Simulation summary

Crystal & Symmetry & System & experiment & Method & Remark & Result \\
\hline
alpha-bismuth selenide & - & bismuth-site manganese (Mn_Bi) & - & DFT-HSE06 & a further charge may be stable; this method missed its lab check & maximum stable charge state 0.00 e; q_min (lowest stable charge state) -1 e \\
third intermediate in the aqueous cleavage of the Si-O bond of Si(OH)3-OB(OH)2 (a cluster model of borosilicate glass) by HF with H3PO4 & - & 3 further explicit waters, etchant at 1 mol/L, its parts already together, associative path; at this point: adduct & - & ωB97M-V/SMD//B3LYP-D4 & - & Wiberg index of the scissile Si–O bond to the leaving group 0.29; intrinsic atomic orbital (IAO) charge on the Si center 1.95 e; leaving-oxygen IAO charge -0.71 e; Si-F WBO (newly formed bond) 0.56 \\
S on O's site near the interface of amorphous HfO2 on monolayer MoS2 & - & 1.2 Å into the amorphous HfO2 from interface 1, at a site bonded to 3 Hf & - & HSE06+D3(BJ) & one site in one model; the glass itself may hold the carrier; includes a wider rearrangement of the stack; not converged with the cell's size; this method missed its lab check; includes rebonding & optical charge transition level from +6 to +5 with respect to the VBM of single-layer MoS2, positive upward 1.30 eV; reorganization energy in the final charge state, q = +6 → +5 1.12 eV; mass-weighted atomic displacement on charge capture or emission, ΔQ (+6/+5) 7.2 amu^½ Å \\
zircon-type ZrSiO4 & - & phosphorus-yttrium pair (P_Si–Y_Zr), charge +1, spin 1/2, about Cs symmetry, nucleus: P with 4 O at 1.53 to 1.54 Å, part of the defect, 5.29 Å from the atom with the most spin & - & DFT-HSE06 & - & Voronoi spin population of the atom 0.000 electrons \\
gaseous silylene (SiH2) & - & Si atom (bonded to 2 H), isolated molecular species & - & CCSD(T) with a fixed core hole on r²SCAN+rVV10 geometries & - & Si 2p3/2 BE shift from Si with 4 bonded H neighbors in SiH4 vapor 0.87 eV \\
cubic barium fluoride & Fm-3m & fluorite structure & a = 6.184 Å (single crystal) & DFT-PBEsol & - & lattice parameter a 6.139 angstrom \\
near-interface V_W in a-HfO2/1L WS2 & - & monolayer WS2 side of interface 2, 3.1 Å in, site with 6 S neighbours & - & HISS & one site in one model; a metastable level in HSE06; the carrier is trapped on other atoms nearby; not converged with the cell's size; the same calculation in HSE06 missed its lab check & defect level (+1/0) above the valence band edge of monolayer WS2 0.82 eV \\
organosilicate glass (SiCOH) with CH3/Si = 1 (Si22C22O33H66 model) & - & one NO molecule, bottleneck of one cell, d(center–nearest atom) = 2.22 Å in the unperturbed host, guest–host d_min = 2.39 Å for O···H & - & r²SCAN+rVV10 & the glass is a bond-switching model; the search can miss sites where the gas takes an electron or reacts; the gas only turns or shifts at the saddle; the barrier is only a lower bound for its path; a lower path may be missing & length of the activated jump 0.2 angstrom; maximum net displacement of a glass atom in the jump over the barrier 0.1 angstrom; ETS − E(shallower site) for that single hop at coarser settings 0.34 eV; energy barrier for that single jump from its lower-energy side at coarser settings 0.37 eV \\
bixbyite In2O3 & Ia-3 & Mo on In's site next to interstitial O, charge +3, on the In site with 6 O at 2.13 to 2.23 Å, atom: In with 6 O at 2.08 to 2.41 Å, 3.3 Å from the defect & - & r²SCAN ΔSCF & such values missed their lab check, which had only other elements & ΔEB(In 3d) relative to the same site in the perfect lattice 1.26 eV; In 3d core-level binding energy shift relative to the average over In sites in the perfect crystal 1.27 eV; In 3d initial-state CLS vs. the equivalent site in defect-free bulk 1.30 eV; final-state contribution to the In 3d core-level shift relative to the same site in the perfect crystal -0.04 eV \\
amorphous indium gallium zinc oxide with an atomic ratio of In:Ga:Zn = 1:3:6 & - & Zn atom (bonded to 4 O; to 5 O without the defect; 2.55 Å from the defect) at an O vacancy (charge +2; the missing O was bonded to 1 Ga and 3 Zn; nearest metals Zn at 2.3 Å, Zn at 2.5 Å, Zn at 2.6 Å, Ga at 2.8 Å and Zn at 3.2 Å) & - & DFT-r2SCAN & not checked against measurements; a learned potential made the glass; includes a lasting rearrangement of the glass; without the cell's charged background, about 0.2 eV higher per unit of positive charge; with the core hole its sign may differ & Zn 1s XPS binding energy shift (initial-state approximation) referenced to the mean of all Zn sites in the defect-free film 0.37 eV; change in the atom's initial-state Zn 1s binding energy on introducing the defect 0.46 eV \\
otherwise clean GaSb(110) & - & reaction Cl* + H* → HCl(g) (recombinative desorption) at two top atoms that face each other across a trough (Ga-Cl and Sb-H), 1.58 nm² cell & - & r²SCAN+rVV10 & this method missed its lab check on barriers & activation energy 0.50 eV; Eb,rev referenced to the adsorbed products 0.06 eV; max(Ej − Ei) over all states i and later states j of the reaction path, including the desorbed state 0.91 eV \\
N_3≡Ge configuration, Ge substituting for the dangling-bond Ga, near the interface of SiO2 on the polar Al0.25Ga0.75N faces & - & interface 1: metal-face Al0.25Ga0.75N(0001)/SiO2, 0.6 Å into Al0.25Ga0.75N & - & DFT-HSE06 & one site in one model; includes a wider rearrangement of the stack; this method missed its lab check & +2/+1 CTL relative to the Al0.25Ga0.75N VBM 1.29 eV; +1/0 CTL relative to the Al0.25Ga0.75N VBM 1.80 eV \\
Mg:ZrO2, monoclinic P21/c, with Mg on 3.12% of cation sites, compensating V_O on 1.56% and uncompensated V_O on 1.56% of O sites & - & zero pressure, one Zr31MgO62 SQS & - & r²SCAN+rVV10 & not checked against measurements & average clamped static dielectric constant 19.3; average ion-clamped dielectric constant ε∞ 4.97; smallest eigenvalue of the static εr tensor at zero strain change 16.1; intermediate principal component of the static permittivity tensor (clamped) 20.2; highest principal component of the static clamped-strain permittivity 21.5 \\
β-phase Ga2O3 (010) facet with a hydroxyl layer of 5.8 terminally bound and 5.8 bridge-bonded OH per nm² & - & N atom (in C4H13N2OSn; bonded to 2 C and Sn, and to Ga of the surface) of the adsorbed product of the step O-Sn(NMe2)3* + H2O → O-Sn(NMe2)2(OH)* + HNMe2 (earlier: Sn(NMe2)4 binds at O-H and loses NMe2 as HNMe2), surface coverage 0.73 nm⁻² & - & r²SCAN+rVV10 & the product may have lower forms & distance from N to its nearest bonded C neighbour 1.47 angstrom; longest N–C bond length 1.48 angstrom; bond distance R(N–Sn) 2.23 angstrom; d(N–Ga_surf) 2.04 angstrom; height along the surface normal, measured from the adsorbate-free slab's topmost heavy atom 0.1 angstrom \\
single Rh interstitial in bond-switching amorphous SiO2 of ordinary density & - & 0 charge state, average over supercells & - & DFT-r2SCAN & the glass is a bond-switching model & Bader net charge qB of Rh at the top of the migration barrier 0.07 e; total magnetic moment at the transition state of migration 1 μB; distance from Rh to its nearest atom at the transition state of migration 2.27 angstrom; transition-state strain energy of the glass matrix for migration 0.91 eV \\
dissociation of adsorbed Si3H8 into SiH3SiHSiH3* and H* on Si-terminated Mo3Si(110) bearing 3.7 PF3 per nm² & - & in-plane cell area 1.35 nm² & - & optB88-vdW//rev-vdW-DF2 & not checked against measurements; the layer rearranges into a higher form than its reference, and a lower one may exist & ΔEr (each adsorbed species calculated separately) -0.19 eV \\
monoclinic hafnium oxide & - & indium-sulfur pair (In_Hf–S_O), charge 0, spin 1/2, on the O site with 3 Hf at a mean 2.08 Å, about C1 symmetry, nucleus: S with 1 In at 2.36 Å, 2 O at 2.36 to 2.62 Å and 3 Hf at 2.46 to 2.84 Å, part of the defect and with the most spin & - & DFT-HSE06 & this charge is never the stable one; the isotropic part lacks core polarization & A_iso(³³S) 37.6 MHz; b(³³S) [A∥ = a + 2b] 50.3 MHz \\
I:CdS in the wurtzite (P6₃mc) structure at [I] = 2.8×10²⁰ cm⁻³, i.e. 1.39% of the S sites & - & periodic impurity array (q = 0), undoped r2SCAN+rVV10 latt. params., w/o SOC & - & LAK on r²SCAN geometries & not checked against measurements & free-electron-to-donor ratio n/ND 1 \\
loss of one Br atom from adsorbed SiBr2N(CH3)2 to the surface, forming SiBrN(CH3)2* and Br*, on Si-terminated Mo5Si3(110) & - & - & - & harmonic transition-state theory on optB88-vdW//rev-vdW-DF2 & the same calculation in rev-vdW-DF2 missed its lab check on barriers & 200 °C forward rate constant, log10(k/s⁻¹) 9.8; 300 °C forward rate constant, log10(k/s⁻¹) 10.4; 400 °C forward rate constant, log10(k/s⁻¹) 10.8; log10(k_rev/s⁻¹) at 300 °C, per site at unit coverages 2.4 \\
amorphous In-Ga-Zn oxide (In:Ga:Zn = 4:1:1) & - & O atom (bonded to 3 In; 2.85 Å from the defect) at an O vacancy with one H 3.2 Å away (charge -1; as H on metal; the missing O was bonded to 2 In, 1 Ga and 1 Zn; the metals nearest to the vacant site are Ga at 1.5 Å, In at 1.9 Å, In at 2.1 Å, Ga at 3.7 Å and In at 3.8 Å) & - & DFT-r2SCAN & such values missed their lab check; a learned potential made the glass; it may ionize in a larger cell; metals trap two of the electrons, and in HSE06 such forms are almost never as stable as charge +1; includes a lasting rearrangement of the glass & C_Q(¹⁷O) 4.37 MHz; ηQ 0.30 \\
bare Ir(111) substrate & - & ordered monolayer of the amine C18H39N (R-NH2 → RNH2*, R = octadecyl), 5.24 molecules/nm², 1 per cell & - & BEEF-vdW on rev-vdW-DF2 geometries & not checked against measurements & substrate work function before coating 5.72 eV \\
SiH2I* on Si-terminated RhSi(011) (MnP prototype, b < a < c) at a preadsorbed Cl coverage of 8.8 nm⁻² & - & in-plane cell area 1.58 nm² & - & rev-vdW-DF2 & - & q_Bader(ads) 0.70 e; adsorbate-induced work function change -0.33 eV; harmonic ν_max of the adsorbate 2188 cm⁻¹ \\
the aqueous cleavage of the Zn-S bond of Zn(OH)(H2O)2-SH (a cluster model of ZnS) by H3PO4 & - & 3 further explicit waters, etchant at 1 mol/L, a path on which the metal first binds the new group & - & ωB97M-V/C-PCM//B3LYP-D4 & this method missed its lab check; the change with temperature is unreliable; the metal has fewer neighbors than in many solids, so may react far more easily than its film; the metal may hold too few waters; ωB97M-V's barriers on metals are below measured ones & per-bond log10 TST rate (rate in s⁻¹) for 1 M etchant at T = 80 °C 5.0; per-bond log10 TST rate (rate in s⁻¹) for 1 M etchant at T = 160 °C 6.4 \\
TiO2:Pb,F (α-PbO2 structure, 1 Pb_Ti and 2 F_O per cell of 16 f.u.) & - & lowest in energy of the arrangements tried, cell shape and volume relaxed & - & r²SCAN+rVV10 & this method missed its lab check; the rutile cell can't hold a distortion that may lower it; the α-PbO2-type cell is partly reconstructed; these methods wrongly put other TiO2 phases below rutile; the α-PbO2-type cell's phonons weren't tested & ΔE_tot w.r.t. the rutile-type phase -36.4 meV per formula unit \\